* 3C-SiC [F-43m]: DFT-r2SCAN (remark: doubtful: it includes the strain energy of another functional's geometry) total energy with respect to the P3m1 structure -511.8 meV atom⁻¹
* CSiO4 [F-43m, #216]: DFT (LDA) K0 187 GPa
* CdTeMoO6 [P-421m, #113], (001) in-plane biaxial strain of -1%: HSE06@PBE calculated VBM–CBM gap 4.51 eV; vs expt.: unstrained CdTeMoO6 (tetragonal, P-421m): band gap 3.59 eV
* IrPtO4 [P-3m1, #164], (0001) in-plane biaxial strain of -0.8%: r2SCAN+rVV10 calculated VBM–CBM gap 0.00 eV
* Hg4SSe2Te [P3m1, #156]: DFT-r2SCAN K0 48 GPa
* K2LiOs2O6 [R-3, #148]: DFT-r2SCAN maximum local spin moment 0.437 Bohr magnetons
* InAlPSb [P3m1]: DFT-PBEsol (remark: without LO-TO splitting) top zone-centre optical mode 404 cm^-1
* ScGa2N3 [P3m1, #156]: PET-OMat-S (machine-learned potential) E_f -0.87 eV atom⁻¹